Calculated properties

Ba8Mn13Pd3O40 in P2/m by HSE => magnetic moment per atom 0.2 Bohr magnetons per atom
Bi₂F₇Rb in P-3m1 by r2SCAN+rVV10 => average volume per atom 15 A^3/atom
Al₂F₂O₄Si in Pnma by r²SCAN => magnetic moment per atom 0.0 Bohr magnetons per atom
CsFHgS in P-1 by HSE => calculated minimum direct band gap 3.70 eV, mass density 4.79 g/cm3
Be2Ga2Te4Se in C2 by HSE => calculated E_gap 1.9 eV
O₆ReSr₂Ti in Fm-3m by r2SCAN+U => E_form -2.9 eV/atom
Ba₃Br₁₀Ra₂ in Immm by r2SCAN+rVV10 => average volume per atom 39 A^3/atom
AuBi₂La₃Tm₃ in P-62m by r²SCAN => E_form -0.8 eV/atom
Co₃Fe₄Ni in R-3m, transition: Curie by PBE linear response, Monte Carlo => linear-response Curie temperature TC 1639 K
silver metavanadate in Pnma by r2SCAN+U => E_form -1.7 eV/atom
HLu₂NbO₆ in Pc by r²SCAN => E_form -3.2 eV/atom
AlF₇FeRb in P4mm by r²SCAN => average volume per atom 14 A^3/atom
lead cobalt tungstate in C2/m by r²SCAN => average volume per atom 13 A^3/atom
CaLi₂N₄Os in I-42m by GGA-PBE => mass density 4.96 g/cm3, energy relative to the most stable decomposition products -26 meV atom⁻¹, E_coh per atom 4.75 eV/atom
Bi₄CdSe₇ in P-3m1 by HSE => calculated E_gap 0.7 eV
pyroxene-type BiGaO₃ by HSE => calculated minimum direct band gap 3.18 eV, calculated band gap with SOC 2.96 eV, mass density 7.74 g/cm3, energy relative to the most stable decomposition products 15 meV atom⁻¹
Au7P10I in P-62m by r²SCAN => magnetic moment per atom 0.0 Bohr magnetons per atom
F₂HISi in P2₁ by r2SCAN+D4 => mass density 3.03 g/cm3, energy relative to the most stable decomposition products 30 meV atom⁻¹
NiSb₆Ti₂ in I4/m by r²SCAN => maximum magnetic moment on an individual atom 0.49 μB, saturation magnetization 0.04 T, magnitude of the spin polarisation P at the Fermi energy 9 %, energy gain of the FM state over the most stable alternative spin configuration 6 meV per magnetic atom
Ni2FeOsO6 in R3 by r2SCAN+U => magnetic moment per atom 0.2 Bohr magnetons per atom
AsIK₄ in I4₁/amd by r²SCAN => mass density 2.23 g/cm3, energy relative to the most stable decomposition products 13 meV atom⁻¹, E_coh per atom 2.12 eV/atom
CdPbSe₂ in P6₃mc by r2SCAN+rVV10 => average volume per atom 29 A^3/atom
OsVW₆ in I4/mmm by r²SCAN => E_form 0.0 eV/atom
PdS₆Ta₂ in C2/m by GGA-PBE => magnetic moment per atom 0.0 Bohr magnetons per atom